DFT results

DFT-PBEsol gives yttrium(III) oxide (space group C2/m, monoclinic) a mean distance from the Y site to its 7 nearest neighbours of 2.356 Å.